Calculated properties

Task: estimate the r2SCAN result for SrMg3Si in P4/nmm.
Answer: formation energy per atom -0.24 eV atom⁻¹